Within r2SCAN meta-GGA, PbLaZnNbO₆ (R3) is found to have a calculated band gap of 3.53 eV. Within TM, TiAl3-type VPt₃ (uniaxial strain ε = -1% along [001]) is found to have a calculated band gap of 0.00 eV. Within PBEsol+DMFT, inverse Heusler Mn₂FeGa (F4̄3m) is found to have a calculated band gap of 0.00 eV. Within r2SCAN meta-GGA, Hf₂Ir₂Co₂InGa (P4̄m2) (-1% equibiaxial strain in (001)) is found to have a calculated band gap of 0.00 eV. Within DFT-LDA, WSi (P213) (+4.5% uniaxial strain along [111], other dimensions held) is found to have a calculated band gap of 0.00 eV. Within DFT (PBEsol), SnSi5 (C222) is found to have a calculated band gap of 0.22 eV. Within HSE06+D3(BJ), Pt5SSe8Te (P3m1) (+1% biaxial strain in the (0001) plane) is found to have a calculated band gap of 0.00 eV. VRe (Imma) (on the lattice of VCr) was studied in r2SCAN meta-GGA, where its calculated band gap equals 0.00 eV. ScTi₂FeO₆ (R3) was studied in HSE06 hybrid DFT (remark: doubtful), where its calculated band gap equals 0.92 eV. Within HSE06 hybrid DFT, Pb₃SnS₂Se₂ (Pmm2) (uniaxial strain ε = +0.5% along [100]) is found to have a calculated band gap of 0.39 eV. HfO₃ (Cmcm) was studied in DD-RSH-CAM, where its calculated band gap equals 7.26 eV. Within HSE12s, TiRuSi (Pnma) (-2% uniaxial strain along [010]) is found to have a calculated band gap of 0.00 eV. Tl₂MnSiSe₄ (I4̄2m) was studied in DFT (PBEsol), where its calculated band gap equals 0.33 eV. Within rev-vdW-DF2, Ta₂NbW₅ (Amm2) is found to have a calculated band gap of 0.00 eV. Pb₂HgZn₂Te₅ (R3m) was studied in HSE12, where its calculated band gap equals 0.95 eV. C26H16O2 (P21/c) (+3% biaxial strain in the (010) plane) was studied in HSE06+D3(BJ), where its calculated band gap equals 2.64 eV.